DFT results

MnScO3 in P21/c by r2SCAN+U -> highest phonon frequency 708 cm-1, highest longitudinal phonon frequency at gamma 708 cm-1, mean phonon frequency 365 cm-1, Debye temperature of the mean phonon frequency 700 K, widest phonon gap 0 cm-1, zero point energy 67.8 meV/atom
monoclinic ordered Ba₀.₅Ca₀.₅N₂ in C2 by r2SCAN meta-GGA -> highest phonon frequency 1535 cm-1, mean phonon frequency 357 cm-1, Debye temperature of the mean phonon frequency 684 K, widest phonon gap 993 cm-1, zero point energy 66.3 meV/atom, isochoric specific heat at 298 K 0.513 J/(g K)
brenkite (Ca₂(CO₃)F₂) by r2SCAN meta-GGA -> highest phonon frequency 1569 cm-1, highest longitudinal phonon frequency at gamma 1569 cm-1, mean phonon frequency 436 cm-1, Debye temperature of the mean phonon frequency 835 K, widest phonon gap 320 cm-1, zero point energy 81.0 meV/atom
monoclinic Ag₂InF₆ in P2₁/c by r2SCAN meta-GGA (remark: has imaginary modes; may be too low, without LO-TO splitting) -> highest phonon frequency 474 cm-1
monoclinic TiRhSn in Cm by r2SCAN meta-GGA -> highest phonon frequency 287 cm-1, highest longitudinal phonon frequency at gamma 280 cm-1, mean phonon frequency 176 cm-1, Debye temperature of the mean phonon frequency 338 K, widest phonon gap 0 cm-1, zero point energy 32.7 meV/atom
triclinic S₄I₂O₁₅ in P1 by r2SCAN+rVV10 -> highest phonon frequency 1448 cm-1, highest longitudinal phonon frequency at gamma 1448 cm-1, mean phonon frequency 492 cm-1, Debye temperature of the mean phonon frequency 944 K, widest phonon gap 131 cm-1, zero point energy 91.5 meV/atom
triclinic AlTi₂VO₆ in P1 by r2SCAN+U -> highest phonon frequency 719 cm-1, highest longitudinal phonon frequency at gamma 719 cm-1, mean phonon frequency 396 cm-1, Debye temperature of the mean phonon frequency 760 K, widest phonon gap 12 cm-1, zero point energy 73.7 meV/atom
In3SbS2 in Pmn21 by r2SCAN+rVV10 -> highest phonon frequency 255 cm-1, mean phonon frequency 117 cm-1, Debye temperature of the mean phonon frequency 224 K, widest phonon gap 0 cm-1, zero point energy 21.7 meV/atom, isochoric specific heat at 298 K 0.273 J/(g K)